DFT results

NaHgPS4 (space group I-4), (100)-oriented surface, film 15.9 angstroms in thickness / HSE06 (remark: doubtful: the cells may differ in a second way, such as a distortion that only some of them made, so their differences needn't come from the stated change) / IP: 6.20 eV
GeSeTe (space group P21/m), two-dimensional (2D) nanosheet, layer count 1 / optPBE-vdW / IP: 4.73 eV
Sn3GeS4Se4, sheet / HISS / IP: 6.83 eV
BaCuPS4 (space group I-4), (100)-oriented surface, film 6.8 angstroms in thickness / PBEsol / IP: 5.27 eV
YSI, Se substituting for S in a sheet, 1 in 12 / HSE06 / IP: 7.28 eV
In2Ga2AlAs5 (space group I-4m2), (100)-oriented surface, film 4.1 angstroms in thickness / r2SCAN / IP: 5.38 eV
Ba2PdPH (space group P21/m), (010) surface, 8.8 Å film / EV93 / IP: 2.25 eV
Rh2O3(II)-type gallium oxide, (010)-oriented surface, film 10.0 angstroms in thickness / PBEsol / IP: 6.74 eV
samarium oxyfluoride (space group Pnma), (001)-oriented surface, film 6.8 angstroms in thickness / r2SCAN (remark: doubtful: the cell isn't fully relaxed) / IP: 5.42 eV
CdHg2Zn2Se5 (space group Imm2), (010)-oriented surface, film 4.2 angstroms in thickness / r2SCAN / IP: 5.57 eV
GeSi3 (space group Pmmn), (001) surface, 21.9 Å film, hydrogen-capped / PBEsol / IP: 4.63 eV
calcium hexafluorotitanate, (001)-oriented film, thickness: approx. 8 Å / HSE06 / IP: 11.23 eV